First-principles data

Formula & Symmetry & System & Theory & Shear modulus G [GPa] & E [GPa] \\
\hline
ZnWO₃ & Fddd, no. 70 & - & r²SCAN+U & 54 & 147 \\
LiNbFe2P2 & Pmma & - & DFT-r2SCAN & 75 & 191 \\
VPd5 & P4/nmm & - & DFT-r2SCAN & 72 & 192 \\
Mn₂CuGa & P4/mmm, no. 123 & - & DFT-r2SCAN & 60 & 151 \\
Fe₃Cr₂O₆ & P-1, no. 2 & - & r²SCAN+U & 77 & 196 \\
FeTa₂WO₆F₆ & R-3, no. 148 & - & r²SCAN+U+rVV10 & 40.3 & 79.5 \\
CoNi2Cu & P4/mmm & - & DFT-r2SCAN & 83 & 217 \\
CsMgMnBi2 & P42/mmc & - & DFT-r2SCAN & 12 & 29 \\
LaRhAl₄Si₂ & R-3m, no. 166 & - & DFT-r2SCAN & 51 & 130 \\
FePd₆AlB & P4, no. 75 & - & DFT-r2SCAN & 46 & 127 \\
Ni₆CrO₈ & Fm-3m, no. 225 & - & r²SCAN+U & 91 & 234 \\
CsFeBP3O11 & Pnma & - & r²SCAN+U & 47 & 120 \\
low-temperature V₃O₅ & - & - & r²SCAN+U & 94 & 246 \\
Ag₂SiO₃ & P2₁2₁2₁, no. 19 & - & DFT-r2SCAN & 19 & 55 \\
CsBiSe₂ & C2/c, no. 15 & - & r²SCAN+rVV10 & 5 & 14 \\
WFe7C & I-4m2 & - & DFT-r2SCAN & 88 & 229 \\
CsMn₂TlSb₂ & P4mm, no. 99 & - & r²SCAN+rVV10 & 10 & 25 \\
HfTi₇MnB₁₈ & R3m, no. 160 & - & DFT-r2SCAN & 246 & 554 \\
HgBrF₂ & P2₁/c, no. 14 & - & DFT-r2SCAN & 7 & 17 \\
CaZn3Fe8O16 & I-42d & - & r²SCAN+U & 62 & 167 \\
Sc₈CrCo₁₅ & R-3m, no. 166 & non-spin-polarized & DFT-r2SCAN & 66 & 176 \\
Ti₄Mo & I4/m, no. 87 & - & DFT-r2SCAN & 41 & 111 \\
ThAs & Fm-3m, no. 225 & - & r²SCAN+rVV10 & 52 & 134 \\
corundum-type Mg₄Nb₂O₉ & - & - & DFT-r2SCAN & 80 & 206 \\